## monoclinic ZrO2 [P21/c], N on O's site next to interstitial F, charge -1, spin 1/2, on the O site with 3 Zr at a mean 2.09 Å, about C1 symmetry, nucleus: Zr with 6 O at 2.05 to 2.32 Å and 1 N at 2.18 Å, 2.18 Å from the atom with the most spin
DD-PBE0 on HSE06 geometries results
remark: this charge is never the stable one; the isotropic part lacks core polarization
anisotropic component (A∥ − A_iso)/2 of the ⁹¹Zr hyperfine tensor: 0.44 MHz

## HfZrO4 [Pc], Mg on Hf's site next to W on Hf's site, polar orthorhombic phase, Hf and Zr in alternate (001) planes, charge -1, spin 1/2, about C1 symmetry, nucleus: Zr with 7 O at 2.02 to 2.26 Å, 3.44 Å from the atom with the most spin
DD-PBE0 on HSE06 geometries results
remark: hardly checked against measurements for such a metal; the isotropic part lacks core polarization
anisotropic component (A∥ − A_iso)/2 of the ⁹¹Zr hyperfine tensor: 0.55 MHz